DFT results

Task: estimate the r2SCAN with semicore states result for an In atom (bonded to 6 O at 2.06 to 2.44 Å) (the higher in coupling of 2 such) in a-In2O3 (defect-free, quenched sample 6) (remark: such values missed their lab check, which had only other elements; a learned potential made the glass).
Answer: ¹¹⁵In NMR quadrupolar coupling parameter C_Q 182 MHz

Q: What does DD-RSH-CAM give for Ti at an interstitial site in rocksalt lead monoselenide (Fm-3m, no. 225) (remark: a lower state may be missing; spin-orbit coupling matters here, and is left out; less sure for a partly filled d or f shell; this method missed its lab check)?
A: The charge-state transition level (+3/+2) referenced to the VBM is 0.49 eV and the charge-state transition level (+3/+2) under the CBM is 0.04 eV.

Q: What does r2SCAN+rVV10//rev-vdW-DF2 give for CH3CH(CH3)NCHCH3 adsorbed on the Al/Cu-terminated (001) surface of η2-CuAl, indexed with b < c < a (remark: the same calculation in rev-vdW-DF2 missed its lab check on binding energies)?
A: The adsorption free energy in the harmonic approximation at 200 °C and 10 Pa is -0.27 eV, the adsorption free energy in the harmonic approximation at 300 °C and 10 Pa is 0.03 eV and the adsorption free energy in the harmonic approximation at 400 °C and 10 Pa is 0.32 eV.

Task: estimate the harmonic transition-state theory on optB88-vdW//rev-vdW-DF2 result for the formation of Hhfac* and OH* from hfac* and H2O* on Ir(100) (Hhfac: hexafluoroacetylacetone (enol), hfac: hexafluoroacetylacetonate) (remark: the same calculation in rev-vdW-DF2 missed its lab check on barriers).
Answer: lg(k_rev/s⁻¹) at 300 °C, site-normalised, unit coverages 9.3

Task: estimate the PBEsol at r2SCAN's lattice result for a defect pair of Sn-site Al and O-site N in cassiterite (tin(IV) oxide) (charge +4, C1 symmetry, local vibrational mode: the 3rd highest of 6 found about its light atoms, mainly a stretch of O-Al) (remark: its lab check passed, but had no case like this; the defect has a further local mode, which wasn't calculated).
Answer: harmonic wavenumber ν̃ 834 cm-1

Task: estimate the optB88-vdW//rev-vdW-DF2 result for the splitting of surface-bound COH into surface-bound CO and one hydrogen adatom on the molybdenum/silicon-terminated (110) face of tetragonal MoSi2 (remark: not checked against measurements).
Answer: surface reaction energy ΔE, each adsorbate in its own cell -0.85 eV

Task: estimate the r2SCAN+rVV10 result for the band of the antisymmetric deformation of CH3 bonded to Si (mixed with the antisymmetric deformation of CH3 bonded to N; umbrella of CH3 bonded to N; 7 modes per cell) at the reacting site after the step SiMe3(NMe2) → SiMe3* + NMe2* on bare Cu(100) (1.0 nm² cell) (remark: such values missed their lab check in r2SCAN+rVV10; the product may have lower forms).
Answer: mean harmonic wavenumber weighted by IR intensity 1426 cm-1 and harmonic frequency with H replaced by D 1029 cm-1

Q: What does r2SCAN give for Sc on Ni's site in NiSi (Pnma)?
A: The Sc Bader charge is 1.40 e, the local magnetic moment on Sc is 0 μ_B, the defect relaxation volume is 13.7 Å3, the shortest Sc-Si interatomic distance is 2.50 Å and the shortest Sc-Ni interatomic distance is 2.59 Å.

Q: What does optB88-vdW//rev-vdW-DF2 give for the reaction Rh(EtCp)(cod)* + O* → Rh(cyclo[C(CHCH3)CHCHCHCH])(cod)* + OH* on Rh(211) precovered with 7.9 O per nm² (1.78 nm² cell, cod: 1,5-cyclooctadiene) (remark: the same calculation in rev-vdW-DF2 missed its lab check on clean surfaces' barriers; the layer rearranges into a higher form than its reference, and a lower one may exist)?
A: The E_a relative to separately adsorbed reactants is 1.48 eV.

Q: What does ωB97X-D3(BJ) give for the gas-phase protonolysis CpIr(cod) + CH3OH → Ir(CH3O)(cod) + CpH (cod: 1,5-cyclooctadiene)?
A: The ΔS of reaction at 1 bar and 298 K is 20.8 J/(mol K) and the zero-point energy difference (products minus reactants) is -4.1 kJ mol⁻¹.

Q: What does r2SCAN give for W at the Ir(111)/bcc Ta(110) coincidence interface (one solute atom per 0.77 nm², matched at 6:5 surface cells, rotated by 19.5°, Ta strained by 0.8% and -1.3%) (remark: not checked against measurements; an idealized interface, with no sites tried inside the Ta; the conductor would break within itself first)?
A: The free-surface segregation energy of a solute from a substitutional site in bulk Ir to the Ir fracture surface (negative if bound) is -0.39 eV.

Task: estimate the r2SCAN result for an O atom (bonded to 1 In, 1 Ga and 2 Zn; 3.71 Å from the defect) at interstitial H (charge +1; as a hydroxyl; nearest metals Zn at 2.4 Å, Zn at 2.5 Å, In at 2.5 Å, Ga at 2.7 Å and In at 2.7 Å) in amorphous mixed oxide of indium, gallium and zinc in the atomic proportions 2:1:3 (remark: such values missed their lab check; a learned potential made the glass; includes a lasting rearrangement of the glass; the sign means little, as η is near 1).
Answer: ¹⁷O NMR quadrupolar coupling parameter C_Q -3.25 MHz and η (EFG) 0.92